First-principles data

- ScZrN2 in R-3m: PBEsol compression modulus 240 GPa
- Fe2Pt5Co in No. 139: PET-OMat-S (machine-learned potential) compression modulus 180 GPa
- Ni3ScMg2 in No. 123: MACE-MPA-0 (machine-learned potential) compression modulus 89 GPa
- Zn4SSe2Te in I-42m: LDA compression modulus 70 GPa
- GaZnBaSi2 in No. 119: PET-MAD-S 1.6 (machine-learned potential) compression modulus 60 GPa
- Li2NaH3I2ClBr3 in No. 1: PET-OMat-S+D3(BJ) (machine-learned potential) compression modulus 11 GPa
- Be2PAt in I-42d: PBEsol compression modulus 56 GPa
- Cu3Co4Ti in No. 139: PBEsol compression modulus 192 GPa
- In4GaP2Sb3 in R3m: SevenNet-l3i5+D3(BJ) (machine-learned potential) compression modulus 47 GPa
- PbZnP2 in No. 122: LDA compression modulus 71 GPa
- ZnThN2 in Pmmn: PET-OMat-S+D3(BJ) (machine-learned potential) compression modulus 105 GPa
- CuInOS in No. 166: PBEsol compression modulus 113 GPa
- Al2In3As2NP2 in No. 8: PET-OMAD-S (machine-learned potential) compression modulus 74 GPa
- NiV5 in No. 65: PBEsol compression modulus 206 GPa
- Zn4Ca2B4ON in No. 65: PBEsol compression modulus 119 GPa
- GaZnCuSr in No. 160: PET-OMat-S (machine-learned potential) compression modulus 42 GPa
- TlInCd2F4Cl2 in I4mm: LDA compression modulus 55 GPa
- TaWIr6 in P4/mmm: PBEsol compression modulus 368 GPa
- SrK2GeCl6 in No. 146: PBEsol compression modulus 25 GPa
- SnGaLi in No. 69: PET-OMat-S (machine-learned potential) compression modulus 34 GPa
- ZrSnI4Cl2 in No. 2: HSE06 compression modulus 11 GPa
- Sn4Cu3 in No. 12: HSE06 compression modulus 73 GPa
- WZn3N4 in No. 121: HISS compression modulus 170 GPa
- Cs2Rb2BeP2 in R-3m: PBEsol compression modulus 16 GPa
- CaCs2GeCl6 in No. 225: PBEsol compression modulus 29 GPa
- HgCdRb2Sb2 in No. 187: PET-MAD-S 1.6 (machine-learned potential) compression modulus 24 GPa
- InScSSe in No. 160: PBEsol compression modulus 45 GPa
- CdCaO2 in No. 152: MACE-MPA-0 (machine-learned potential) compression modulus 83 GPa
- Cu4Ca4Sb3As in No. 107: PBEsol compression modulus 60 GPa
- Cu2Y2Te3S in No. 8: r2SCAN compression modulus 58 GPa
- AgSr2As in No. 225: PBEsol compression modulus 42 GPa
- ZnLu2Mg in No. 225: HISS compression modulus 55 GPa